amorphous InGaZnO4 generated with a cooling rate of 3 K/ps, Ga atom (bonded to 5 O; 3.33 Å from the defect) at an O vacancy holding one H (charge +1; as H on metal; the missing O was bonded to 2 In, 1 Ga and 1 Zn; nearest metals Ga at 1.6 Å, Zn at 2.0 Å, In at 2.2 Å, In at 2.6 Å and Zn at 3.3 Å) / LAK on r2SCAN geometries (remark: such values missed their lab check; a learned potential made the glass) / NQCC C_Q for Ga-71: 12.3 MHz